tetragonal double perovskite WCaSr2O6, Nb_{W} center / r2SCAN with HSE06 band edges (remark: The perfect crystal gains by a distortion that a defect or a carrier set off in another calculation, so it is probably unstable at 0 K, and these numbers are for the undistorted form) / 0–0 transition energy for electron capture starting from charge state 0: 3.10 eV / Franck-Condon shift d_FC for capture of an electron by a center of charge 0: 1.12 eV / avg. phonon energy (e⁻ capture at q = 0): 60 meV / classical nonradiative multiphonon (NMP) barrier for electron capture in charge state 0: 0.88 eV / emission maximum assuming radiative electron capture by a center of charge 0: 1.99 eV / spectral width of the emission at T = 300 K (e⁻ capture, initial q = 0): 0.67 eV